DFT (PBE) gives the (001) surface of HfZr<sub>2</sub>N<sub>3</sub> in I4/mmm, No. 139 (13.7 Å thick film) an E<sub>surf</sub> of 1.48 J/m^2.